Computed values

CdZn2Se3 in P3m1 | Stillinger-Weber (force field) | bulk modulus 62 GPa
rhombohedral octalithium stannate in R-3, +2% (10-10) biaxial strain, out-of-plane dimension fixed | DFT-PBEsol | energy relative to the unstrained cell 4.199 meV/atom | mean in-plane stress, positive in tension 4.357 GPa
GeSi2O6 in C222, -2% biaxial strain in the (100) plane | DFT-r2SCAN | calculated band gap 5.19 eV
trigonal HfSi₃O₈ in P3 | SevenNet-0 (machine-learned potential) | formation energy -2.95 eV per atom
tetragonal TaNb₂SbO₁₀ in P4mm | DFT-PBEsol | volume 18.7 Å³ per atom
rhombohedral zinc metagermanate in R3m | vdW-DF-C09 | density of states within about 0.2 eV of the Fermi level 0.155 states/eV per atom
rhombohedral MgCdZn₄O₆ in R3 | DFT (LDA) | electron effective mass 0.17 electron masses
trigonal NbGe₂Sb in P3m1 | DFT (LDA) | volume 23.6 Å³ per atom